{"compound": "Ag4PtSe3", "space_group": "R-3", "method": "r2SCAN+rVV10", "magnetic moment per atom [Bohr magnetons per atom]": 0.00}
{"compound": "Ca₃CTe", "space_group": "I4/mmm, No. 139", "method": "r2SCAN", "magnetic moment per atom [Bohr magnetons per atom]": 0.00}